Computed values

Al4TaTi in Amm2, (010) facet, film thickness 3.9 Å by DFT (LDA) -> density of states within about 0.2 eV of the Fermi level 0.738 states/eV per atom
Au4Cu in C2/m, (001) facet, film thickness 17.5 Å by DFT-PBE -> density of states within about 0.2 eV of the Fermi level 0.292 states/eV per atom
L11 PtCu in R-3m, (11-20) surface, 9.5 Å film by DFT (LDA) -> density of states within about 0.2 eV of the Fermi level 0.583 states/eV per atom
W4Cr in R-3m, (0001) surface, 9.0 Å film by PW91 -> density of states within about 0.2 eV of the Fermi level 0.945 states/eV per atom
Ni2B (dinickel boride) in I4/mcm, (100) facet, film thickness 9.9 Å by DFT (LDA) -> density of states within about 0.2 eV of the Fermi level 0.710 states/eV per atom
TiWC in P3m1, (11-20) surface, 7.5 Å film by DFT (LDA) -> density of states within about 0.2 eV of the Fermi level 0.811 states/eV per atom
CoNi2Si6 in I4/mmm, (100) surface, 5.7 Å film by DFT (r2SCAN) -> density of states within about 0.2 eV of the Fermi level 0.494 states/eV per atom
rock-salt LaTe in Fm-3m, (110) surface, 11.3 Å film by DFT-PBEsol (remark: doubtful) -> density of states within about 0.2 eV of the Fermi level 0.871 states/eV per atom
GeNi2Si in Pmc21 by DFT-PBE -> density of states within about 0.2 eV of the Fermi level 0.302 states/eV per atom
C49 titanium disilicide, (100) facet, film thickness 7.0 Å by DFT (r2SCAN) -> density of states within about 0.2 eV of the Fermi level 0.542 states/eV per atom
Ba2N (dibarium nitride) in R-3m, (10-11) facet, film thickness 6.7 Å by AM05 -> density of states within about 0.2 eV of the Fermi level 0.412 states/eV per atom
SbVS4 in P2/m by LDA (VWN) (remark: doubtful) -> density of states within about 0.2 eV of the Fermi level 0.398 states/eV per atom
AgCaZn in C2/m, (001) facet, film thickness 15.9 Å by DFT-PBEsol -> density of states within about 0.2 eV of the Fermi level 0.518 states/eV per atom
HfN3Zr2 in I4/mmm, (001) facet, film thickness 20.6 Å by DFT-PBEsol -> density of states within about 0.2 eV of the Fermi level 0.342 states/eV per atom
Pt2Si (diplatinum silicide) in I4/mmm, (100) facet, film thickness 4.0 Å by DFT-PBE -> density of states within about 0.2 eV of the Fermi level 0.474 states/eV per atom
N2NbTi in P-6m2, (11-20) facet, film thickness 4.4 Å by DFT-PBEsol -> density of states within about 0.2 eV of the Fermi level 0.578 states/eV per atom